DFT results

near-interface V_O–H defect in the o-Hf0.5Zr0.5O2(100)/a-SiO2 stack, depth into orthorhombic Hf0.5Zr0.5O2 from interface 1: 5.9 Å by HSE06 (remark: one site in one model; the passivant doesn't stay bonded at the defect; a nearby site is lower; a lower state of another sort isn't counted; its depth differs with its charge; this method missed its lab check) → transition level above valence band of orthorhombic Hf0.5Zr0.5O2 (+3/+1) 2.42 eV
V_O carrying 2 extra H atoms near the amorphous Al2O3/orthorhombic Hf0.5Zr0.5O2(100) interface, 0.7 Å into the a-Al2O3 from interface 1 by TASK (remark: one site in one model; a metastable level in HSE06; the passivant doesn't stay bonded at the defect; the same calculation in HSE06 missed its lab check) → transition level above valence band of orthorhombic Hf0.5Zr0.5O2 (+4/+3) 3.77 eV